Simulation summary

Compound	Space group	System	experiment	Method	Result
TiNbRh$_6$Pb$_4$	Cmmm	-	-	HISS+SOC	density of states N(E) averaged over approximately E$_F$ ± 0.4 eV 0.493 states/eV per atom
NbS$_2$ (niobium(IV) sulfide)	R$\bar{3}$m	-	-	rVV10	density of states N(E) averaged over approximately E$_F$ ± 0.2 eV 0.664 states/eV per atom; average v$_F$ 4.011 10⁵ m/s; Hill shear modulus 19.65 GPa; VRH-averaged elastic modulus E 51.63 GPa; elastic stiffness constant C$_{11}$ 140.5 GPa; elastic stiffness constant C$_{12}$ 35.35 GPa
Al$_5$N$_3$PSb	R3m	at the lattice parameters of Al$_5$N$_3$PAs	-	GGA-PBEsol	density of states N(E) averaged over approximately E$_F$ ± 0.2 eV 0.255 states/eV per atom
Au$_2$Pb$_5$	R$\bar{3}$m	at a pressure of 1.5 GPa	-	r²SCAN	unit-cell edge length a 4.726 Å; c-axis length 30.89 Å; ρ 11.92 g/cm³; nearest-neighbor distance averaged over all atoms 2.966 Å; minimum first-shell coordination distance d$_{min}$ of Pb 2.908 Å; longest Pb bond length in the first coordination shell 3.567 Å
SnPtS$_3$Te	P3m1	+1.6% strain applied along the [11$\bar{2}$0] axis	-	r²SCAN+rVV10	density of states N(E) averaged over approximately E$_F$ ± 0.2 eV 0.217 states/eV per atom; E(ε) − E(0) 1.727 meV atom⁻¹; uniaxial normal stress (compression negative) 1.657 GPa
ordered Hf$_{0.5}$Zr$_{0.5}$SnS$_4$	C2/m	under biaxial strain of +1.2% in the (001) plane	-	r²SCAN	unit-cell edge length a 12.96 Å; lattice parameter b 7.432 Å; c-axis length 7.344 Å; ρ 4.378 g/cm³; nearest-neighbor distance averaged over all atoms 2.559 Å; minimum first-shell coordination distance d$_{min}$ of Sn 2.566 Å
C$_8$H$_9$NO	P$\bar{1}$	-	-	evGW0@r²SCAN	computed E$_g$ (direct) 6.333 eV
Li$_2$SiTeO$_6$	R3	-	-	HSE	heat of formation -1.93 eV/atom
Pd3Cu3Sn2	Pmmm	-	-	rev-vdW-DF2	density of states N(E) averaged over approximately E$_F$ ± 0.2 eV 0.415 states/eV per atom
Zn2Pb3SnS6	P3m1	on the lattice of Cd2Pb3SnS6	-	GGA-PBEsol	computed bandgap 0.31 eV
TiMoCr$_2$N$_4$	Pmm2	at a pressure of 4.5 GPa	-	HSE	computed bandgap 0.00 eV
MnB2	P6/mmm	-1.2% uniaxial strain along [0001]	unstrained MnB2 (P6/mmm): band gap 0 eV (a metal, no gap)	rVV10+SOC	computed bandgap 0.00 eV